DFT results

crystal; symmetry; case; theory; remark; result
infinite-layer SrCuO2; P4/mmm; Si substituting for Cu, 1 in 8; HISS; -; mean density of states in a window of roughly ±0.4 eV centred on EF 0.143 states/eV per atom
Au3Ge2; P-1, no. 2; (100) facet, 9.8 Å thin film; BEEF-vdW; doubtful: it includes the strain energy of another functional's geometry; surface energy σ 0.51 J m⁻²
In3Te4; R-3m, no. 166; Te-site S (3-fold site), sublattice concentration 1/16; OFR2; -; mean density of states in a window of roughly ±0.4 eV centred on EF 0.241 states/eV per atom
PbGe4O9 (lead tetragermanate); C2, no. 5; neutral O vacancy (site 5 of 5), 28-atom supercell, elemental reference states; DFT (r2SCAN); -; formation enthalpy 3.89 eV